Simulation summary

At the DFT (LDA) level, a neutral Ge-on-Si antisite (6-fold site) in ordered Ge1.5Si1.5N4 (R-3m, rhombohedral) (28-atom cell, from the pure elements) (remark: doubtful: it includes the strain energy of another functional's geometry) shows an energy of formation of 2.42 eV.
According to revPBE+D3(BJ), ordered Si0.25Ge0.75O2 (P3m1, trigonal) has a formation energy from the elements of -1.61 eV per atom.
According to DFT-PBEsol, a Sb atom occupying a Ge lattice site in ordered Ge0.125Si0.875 (Pmm2, orthorhombic) (1 in 4) has a unit-cell edge length a of 3.874 Å, a lattice constant b of 7.747 Å, a lattice parameter c of 5.485 Å, an average of the 4 shortest interatomic distances from the doping site of 2.574 Å and a ΔV_atom/V_atom of 1.141 %.
According to PET-OMat-S (machine-learned potential), InGaNSb (R3m, rhombohedral) (remark: without LO-TO splitting) has a highest phonon wavenumber at q = 0 (without LO–TO splitting) of 506 1/cm.
According to optB86b-vdW, the (010) surface of NiSi2P3 (Imm2) (11.1 Å film) has a work function Φ of 5.67 eV.
At the hybrid DFT (HSE06) level, the (11-20) surface of Pb4CdSTe4 (R3m) (4.4 Å film) shows a calculated direct gap Eg,dir of 1.944 eV.
At the HSE06@PBE level, CaCdC2O6 (P2_1/c, monoclinic) shows a calculated band gap Eg of 5.69 eV.
Measurements on WSi2 (hexagonal, P6222) find a band gap of 0.4 eV (film, resistivity vs temperature). According to DFT-PBEsol, the (101) surface of tetragonal WSi2 (I4/mmm) (12.0 Å film) has a calculated band gap Eg of 0.00 eV.
According to DFT-PBE, the (010) face of ordered TaAs1.5P0.5 (Cm, monoclinic) (10.0 Å film) has a work function Φ of 4.55 eV.
At the PBE+D3(BJ) level, SnGeBiSb3Te8 (Cm, monoclinic) shows an excess enthalpy over a mechanical mixture of Cm SnGeBi4Te8 and Cm SnGeSb4Te8 of 1.784 meV/atom.
According to PET-OMAD-S+D3(BJ) (machine-learned potential), BiSb7Te3Se3 (Cm, monoclinic) has a polycrystalline shear modulus in the Voigt-Reuss-Hill approximation of 19.45 GPa, a modulus of elasticity (Hill average) of 51.39 GPa, a Γ-point frequency of the computational cell's topmost phonon branch of 171.7 1/cm and an excess enthalpy over a mechanical mixture of C2/m Bi8Te3Se3 and C2/m Sb8Te3Se3 of 9.710 meV/atom.
According to PET-OMat-S+D3(BJ) (machine-learned potential), the (010) face of β-NaFeO2-type magnesium silicon nitride (16.2 Å film) has a surface formation energy of 2.44 J m-2.
At the DFT-PBE level, HfZr2TiO8 (Pm) shows a calculated max. energy gap near EF of 2.367 eV and a calculated E_gap (HOMO-LUMO) of 2.367 eV.
According to DFT-PBE, a Nb atom occupying a Hf lattice site in ordered Hf0.5Ti0.5Si2 (F222, orthorhombic) (1 in 6) has an energy of substitution of -0.32 eV.
At the DFT (LDA) level, a two-dimensional crystal of YCI (C2/m, monoclinic) (1 layer) shows a work function Φ of 4.66 eV.
According to SCAN, a (100) film of Ga2O3 (about 12 Å thick, with Al for the outermost Ga) has an ionisation energy of 7.10 eV.
At the DFT (LDA) level, the (11-20) surface of CdZnTe2 (P3m1) (13.3 Å film) shows an E_vac − E_CBM of 3.99 eV.
According to DFT-PBE, W substituting for Nb in Li2TaNbO6 (R3) (1 in 4) (remark: doubtful) has an energy of substitution of 2.83 eV.
At the DFT-PBEsol level, the (10-10) face of TaVC2 (R-3m, rhombohedral) (4.4 Å film) shows a calculated band gap Eg of 0.00 eV.
According to DFT-PBEsol, the (001) face of HgSb4 (P2_1/c, monoclinic) (14.3 Å film) (remark: doubtful: it includes the strain energy of another functional's geometry) has a surface formation energy of 0.49 J m-2.
At the AM05 level, 2H-AuAlO2 (P6_3/mmc, hexagonal) (remark: doubtful: it includes the strain energy of another functional's geometry) shows a formation energy from the elements of -1.84 eV per atom.
According to DFT (LDA), the (110) face of gallium antimonide (11.0 Å film) (remark: doubtful: it includes the strain energy of another functional's geometry) has a surface formation energy of 0.64 J m-2.
At the PET-OMat-S (machine-learned potential) level, Y2Sc3N5 (I4/mmm, tetragonal) shows a polycrystalline shear modulus in the Voigt-Reuss-Hill approximation of 130.8 GPa, a modulus of elasticity (Hill average) of 312.3 GPa, a second-order elastic constant C11 of 352.3 GPa, a second-order elastic constant C12 of 75.28 GPa, a second-order elastic constant C13 of 85.68 GPa and a second-order elastic constant C33 of 332.3 GPa.
At the PBE0@PBE level, the (010) surface of AlTaO4 (Pbcn) (11.3 Å film) shows a calculated band gap Eg of 6.05 eV.